gaseous TaH5 (name: tantalum pentahydride) was studied in binary-encounter-Bethe (BEB) theory on Hartree-Fock orbitals with an ωB97M-V threshold (remark: not checked against measurements; Hartree-Fock's electronic state may differ from DFT's), where its electron-impact ionization rate constant (Maxwellian EEDF, Te = 2 eV) equals 2e-16 m³/s, its electron-impact ionization rate constant (Maxwellian EEDF, Te = 3 eV) equals 1.8e-15 m³/s, its electron-impact ionization rate constant (Maxwellian EEDF, Te = 5 eV) equals 1.2e-14 m³/s and its electron-impact ionization rate constant (Maxwellian EEDF, Te = 10 eV) equals 6e-14 m³/s.

Within CCSD(T)//ωB97X-D3(BJ), the gas-phase electron-impact dissociative ionization e + WHCl₃ → WHCl₂⁺ + Cl + 2e (remark: not checked against measurements) is found to have a thermochemical threshold at 0 K of 12.33 eV.

CHOH adsorbed on Ni(111) was studied in optB88-vdW//rev-vdW-DF2 (remark: the same calculation in rev-vdW-DF2 missed its lab check), where its formation energy (gas-phase references: CH₄, H₂O, H₂) equals 1.46 eV.

the O-site F dopant in amorphous InGaZnO (In/Ga/Zn = 1/1/2) (at an O site originally bonded to Ga at 1.86 Å, Ga at 1.88 Å, Zn at 1.99 Å) was studied in r2SCAN (remark: a learned potential made the glass; not checked against measurements; one site in one model), where its reaction energy ΔE for V_O (charge 0) + ½F₂ → filled site (charge +1) with EF at the conduction band minimum (negative if favourable) equals -4.79 eV and its reaction energy ΔE for V_O (charge +2) + ½F₂ → filled site (charge +1) with EF at the conduction band minimum (negative if favourable) equals -4.96 eV.